compound  system  method  remark  result
aqueous-phase Si-N cleavage by HF + HCl in Si(NH<sub>2</sub>)F<sub>2</sub>-NHSiH<sub>3</sub> (SiN cluster model)  3 further explicit waters, etchant at 1 mol/L, its parts already together, associative path  DLPNO-CCSD(T)/CBS//B3LYP-D4 plus ωB97M-V/SMD solvation  this method missed its lab check; the change with temperature is unreliable; probably overstates the barrier, as another protonated group would leave first; ωB97M-V's Si-N barriers are far below those from measured etch rates  decadic logarithm of the Eyring–Polanyi rate per bond in s⁻¹ at 80 °C with the pre-formed etchant complex at 1 mol dm⁻³ 3.7
aqueous cleavage of the Si-O bond of Si(CH<sub>3</sub>)<sub>2</sub>(OH)-OSi(OH)<sub>3</sub> (a cluster model of a low-k organosilicate) by HO<sub>2</sub>⁻ with its O-O bond intact  3 further explicit waters, etchant at 1 mol/L, associative path  LC-ωPBE-D3(BJ)/SMD//B3LYP-D4  this method missed its lab check; the change with temperature is unreliable  decadic logarithm of the Eyring–Polanyi rate per bond in s⁻¹ at 80 °C with etchant at 1 mol dm⁻³ 2.9
NH<sub>4</sub>⁺-assisted cleavage by F⁻ of the Si–Ge bond in a SiH(GeH<sub>3</sub>)<sub>2</sub>-GeH<sub>3</sub> cluster representing SiGe in water  3 further explicit waters, etchant at 1 mol/L, its parts already together, associative path  LC-ωPBE-D3(BJ)/SMD//B3LYP-D4  this method missed its lab check; the change with temperature is unreliable; ωB97M-V's barriers for Ge and SiGe are far above those from measured etch rates  decadic logarithm of the Eyring–Polanyi rate per bond in s⁻¹ at 80 °C with the pre-formed etchant complex at 1 mol dm⁻³ -4.8
the aqueous cleavage of the Si-O bond of Si(CH=CH2)(CH3)2-OSiH3 (a cluster model of a silylated oxide or low-k film) by HF2⁻  3 further explicit waters, etchant at 1 mol/L, associative path  PBE0-D3(BJ)/SMD//B3LYP-D4  this method missed its lab check; the change with temperature is unreliable  decadic logarithm of the Eyring–Polanyi rate per bond in s⁻¹ at 80 °C with etchant at 1 mol dm⁻³ -1.1
aqueous cleavage of the Ti-N bond of Ti(OH)3-NHTi(OH)3 (a cluster model of the oxidised surface of a nitride of Ti) by NH2OH (by its O)  3 further explicit waters, etchant at 1 mol/L, a path on which the metal first binds the new group  PBE0-D3(BJ)/SMD//B3LYP-D4  this method missed its lab check; the change with temperature is unreliable; rough, as its top isn't a saddle; the metal has fewer neighbors than in many solids, so may react far more easily than its film; the metal may hold too few waters; ωB97M-V's barriers on metals are below measured ones; forms with a further bridge, which can be much lower, were left out  decadic logarithm of the Eyring–Polanyi rate per bond in s⁻¹ at 80 °C with etchant at 1 mol dm⁻³ 10.5
aqueous cleavage of the Ge-Ge bond of GeH2-Ge on an edge of a ten-atom cage cut from germanium and capped with H, as on a (100) face (a cluster model of germanium) by HF  3 further explicit waters, etchant at 1 mol/L, direct path with no adduct  PBE0-D3(BJ)/SMD//B3LYP-D4  this method missed its lab check; the change with temperature is unreliable; ωB97M-V's barriers for Ge and SiGe are far above those from measured etch rates  decadic logarithm of the Eyring–Polanyi rate per bond in s⁻¹ at 80 °C with etchant at 1 mol dm⁻³ -13.3
cleavage of the Si–N bond of the silicon nitride cluster model Si(NH<sub>2</sub>)<sub>3</sub>-NH<sub>2</sub> by H<sub>3</sub>PO<sub>4</sub> in aqueous solution  1 further explicit water, etchant at 1 mol/L, associative path  PBE0-D3(BJ)/SMD//B3LYP-D4  this method missed its lab check; the change with temperature is unreliable; ωB97M-V's Si-N barriers are far below those from measured etch rates  decadic logarithm of the Eyring–Polanyi rate per bond in s⁻¹ at 80 °C with etchant at 1 mol dm⁻³ 6.7; decadic logarithm of the Eyring–Polanyi rate per bond in s⁻¹ at 160 °C with etchant at 1 mol dm⁻³ 8.3
the aqueous cleavage of the Si-O bond of Si(C2H5)(CH3)2-OSiH3 (a cluster model of a silylated oxide or low-k film) by F⁻  3 further explicit waters, etchant at 1 mol/L, associative path  ωB97M-V/C-PCM//B3LYP-D4  this method missed its lab check; the change with temperature is unreliable  decadic logarithm of the Eyring–Polanyi rate per bond in s⁻¹ at 80 °C with etchant at 1 mol dm⁻³ -1.9
Hf(OH)<sub>3</sub>-NHHf(OH)<sub>3</sub> + HF/H<sub>3</sub>O⁺ reaction (aq, Hf–N cleavage, cluster model of oxidized Hf nitride surface)  3 further explicit waters, etchant at 1 mol/L, its parts already together, a path on which the metal first binds the new group  r²SCAN-D4/SMD//B3LYP-D4  this method missed its lab check; the change with temperature is unreliable; the metal has fewer neighbors than in many solids, so may react far more easily than its film; the metal may hold too few waters; ωB97M-V's barriers on metals are below measured ones; forms with a further bridge, which can be much lower, were left out  decadic logarithm of the Eyring–Polanyi rate per bond in s⁻¹ at 80 °C with the pre-formed etchant complex at 1 mol dm⁻³ 4.5
Si–H bond of SiH(GeH<sub>3</sub>)<sub>2</sub>–H, a SiGe cluster model, cleaved by acid hydrolysis with H<sub>3</sub>O⁺ in water  3 further explicit waters, etchant at 1 mol/L, direct path with no adduct  ωB97M-V/C-PCM//B3LYP-D4  this method missed its lab check; the change with temperature is unreliable; probably too high, as the hydronium must stay beside the bond  decadic logarithm of the Eyring–Polanyi rate per bond in s⁻¹ at 80 °C with etchant at 1 mol dm⁻³ -11.0; decadic logarithm of the Eyring–Polanyi rate per bond in s⁻¹ at 160 °C with etchant at 1 mol dm⁻³ -8.3
the aqueous cleavage of the Zr-O bond of Zr(OH)F2-OZr(OH)3 (a cluster model of ZrO2) by water  3 further explicit waters, in pure water, hydrolysis  ωB97M-V/C-PCM//B3LYP-D4  this method missed its lab check; the change with temperature is unreliable; the metal has fewer neighbors than in many solids, so may react far more easily than its film; the metal may hold too few waters; ωB97M-V's barriers on metals are below measured ones; forms with a further bridge, which can be much lower, were left out  log10 of the Eyring rate constant per bond (s⁻¹) in pure water at 80 °C 3.8; log10 of the Eyring rate constant per bond (s⁻¹) in pure water at 160 °C 5.3
Si–N bond scission in aqueous Si(CH<sub>3</sub>)<sub>2</sub>(NH<sub>2</sub>)-NHSiH<sub>3</sub>, a molecular model of SiCN, by H2O with the aid of NH<sub>3</sub>  3 further explicit waters, etchant at 1 mol/L, associative path  LC-ωPBE-D3(BJ)/SMD//B3LYP-D4  this method missed its lab check; the change with temperature is unreliable; ωB97M-V's Si-N barriers are far below those from measured etch rates  decadic logarithm of the Eyring–Polanyi rate per bond in s⁻¹ at 80 °C with etchant at 1 mol dm⁻³ -1.1
the aqueous cleavage of the Ge-H bond of Ge(GeH3)(SiH3)2-H (a cluster model of SiGe) by OH⁻  3 further explicit waters, etchant at 1 mol/L, direct path with no adduct  PBE0-D3(BJ)/SMD//B3LYP-D4  this method missed its lab check; the change with temperature is unreliable; ωB97M-V's barriers for Ge and SiGe are far above those from measured etch rates  decadic logarithm of the Eyring–Polanyi rate per bond in s⁻¹ at 80 °C with etchant at 1 mol dm⁻³ -7.6
oxidation of the Si–Ge bond in the SiGe cluster model SiH<sub>2</sub>(OH)-GeH<sub>3</sub> by H<sub>2</sub>SO<sub>5</sub> in aqueous solution  3 further explicit waters, etchant at 1 mol/L, its parts already together, multistep oxidation  LC-ωPBE-D3(BJ)/SMD//B3LYP-D4  this method missed its lab check; the change with temperature is unreliable; a lower path may exist; ωB97M-V's barriers for Ge and SiGe are far above those from measured etch rates  decadic logarithm of the Eyring–Polanyi rate per bond in s⁻¹ at 80 °C with the pre-formed etchant complex at 1 mol dm⁻³ -4.8; decadic logarithm of the Eyring–Polanyi rate per bond in s⁻¹ at 130 °C with the pre-formed etchant complex at 1 mol dm⁻³ -3.7
aqueous cleavage of the Si-P bond in Si(OH)<sub>3</sub>-PH<sub>2</sub> (cluster model of phosphorus-doped silicon) by OH⁻  3 further explicit waters, etchant at 1 mol/L, associative path  ωB97M-V/C-PCM//B3LYP-D4  this method missed its lab check; the change with temperature is unreliable  decadic logarithm of the Eyring–Polanyi rate per bond in s⁻¹ at 80 °C with etchant at 1 mol dm⁻³ 4.8
aqueous SiF<sub>3</sub>-OGe(OH)<sub>3</sub> + H<sub>3</sub>PO<sub>4</sub> reaction (Si–O cleavage, SiGe oxide cluster model)  3 further explicit waters, etchant at 1 mol/L, associative path  ωB97M-V/SMD//B3LYP-D4  this method missed its lab check  decadic logarithm of the Eyring–Polanyi rate per bond in s⁻¹ at 25 °C with etchant at 1 mol dm⁻³ 5.8
aqueous cleavage of the Ti-N bond of Ti(OOH)(OH)2-NHTi(OH)3 (a cluster model of titanium nitride in peroxide) by HF with H3O⁺  3 further explicit waters, etchant at 1 mol/L, its parts already together, a path on which the metal first binds the new group  PBE0-D3(BJ)/SMD//B3LYP-D4  this method missed its lab check; the change with temperature is unreliable; the metal has fewer neighbors than in many solids, so may react far more easily than its film; the metal may hold too few waters; ωB97M-V's barriers on metals are below measured ones; forms with a further bridge, which can be much lower, were left out  decadic logarithm of the Eyring–Polanyi rate per bond in s⁻¹ at 80 °C with the pre-formed etchant complex at 1 mol dm⁻³ 8.4
acid hydrolysis of the Ti–N bond by aqueous H<sub>3</sub>O⁺ in the TiF<sub>3</sub>-NH<sub>2</sub> cluster model of an oxidized titanium nitride surface  3 further explicit waters, etchant at 1 mol/L, hydrolysis  r²SCAN-D4/SMD//B3LYP-D4  this method missed its lab check; the change with temperature is unreliable; the metal has fewer neighbors than in many solids, so may react far more easily than its film; the metal may hold too few waters; ωB97M-V's barriers on metals are below measured ones  decadic logarithm of the Eyring–Polanyi rate per bond in s⁻¹ at 80 °C with etchant at 1 mol dm⁻³ 3.4; decadic logarithm of the Eyring–Polanyi rate per bond in s⁻¹ at 160 °C with etchant at 1 mol dm⁻³ 5.3
aqueous cleavage of the Ge-O bond of GeH(GeH3)2-OH (a cluster model of germanium) by acid hydrolysis with H3O⁺  3 further explicit waters, etchant at 1 mol/L, associative path  ωB97M-V/C-PCM//B3LYP-D4  this method missed its lab check; the change with temperature is unreliable; rough, as its top isn't a saddle  decadic logarithm of the Eyring–Polanyi rate per bond in s⁻¹ at 80 °C with etchant at 1 mol dm⁻³ 4.3; decadic logarithm of the Eyring–Polanyi rate per bond in s⁻¹ at 160 °C with etchant at 1 mol dm⁻³ 4.2
the aqueous cleavage of the Al-As bond of Al(OH)2(H2O)-AsH2 (a cluster model of AlAs) by water  3 further explicit waters, in pure water, hydrolysis  r²SCAN-D4/SMD//B3LYP-D4  this method missed its lab check; the change with temperature is unreliable; the metal has fewer neighbors than in many solids, so may react far more easily than its film; the metal may hold too few waters; ωB97M-V's barriers on metals are below measured ones  log10 of the Eyring rate constant per bond (s⁻¹) in pure water at 80 °C 7.5; log10 of the Eyring rate constant per bond (s⁻¹) in pure water at 160 °C 8.5
the aqueous oxidation of the Si-Ge bond of SiH2(GeH3)-GeH3 (a cluster model of SiGe) by H2O2  4 further explicit waters, etchant at 1 mol/L, one-step oxidation  r²SCAN-D4/SMD//B3LYP-D4  this method missed its lab check; the change with temperature is unreliable; ωB97M-V's barriers for Ge and SiGe are far above those from measured etch rates  decadic logarithm of the Eyring–Polanyi rate per bond in s⁻¹ at 80 °C with etchant at 1 mol dm⁻³ -0.8
the aqueous cleavage of the Si-N bond of SiF3-N(SiH3)2 (a cluster model of silicon nitride) by HF2⁻  1 further explicit water, etchant at 1 mol/L, associative path  DLPNO-CCSD(T)/CBS//B3LYP-D4 plus ωB97M-V/SMD solvation  this method missed its lab check; the change with temperature is unreliable; with so few waters the barrier may be far off; ωB97M-V's Si-N barriers are far below those from measured etch rates  decadic logarithm of the Eyring–Polanyi rate per bond in s⁻¹ at 80 °C with etchant at 1 mol dm⁻³ 5.4
aqueous cleavage of the Si-N bond of Si(SiH3)2(NH2)-NHSiH3 (a cluster model of silicon-rich nitride) by HF with H3O⁺  3 further explicit waters, etchant at 1 mol/L, its parts already together, associative path  ωB97M-V/C-PCM//B3LYP-D4  this method missed its lab check; the change with temperature is unreliable; probably overstates the barrier, as another protonated group would leave first; rough, as its top isn't a saddle; ωB97M-V's Si-N barriers are far below those from measured etch rates  decadic logarithm of the Eyring–Polanyi rate per bond in s⁻¹ at 80 °C with the pre-formed etchant complex at 1 mol dm⁻³ 10.1
aqueous cleavage of the Si-Sb bond of SiH2(OH)-SbH2 (a cluster model of antimony-doped silicon) by HF with H3O⁺  3 further explicit waters, etchant at 1 mol/L, its parts already together, associative path  ωB97M-V/C-PCM//B3LYP-D4  this method missed its lab check; the change with temperature is unreliable  decadic logarithm of the Eyring–Polanyi rate per bond in s⁻¹ at 80 °C with the pre-formed etchant complex at 1 mol dm⁻³ -1.3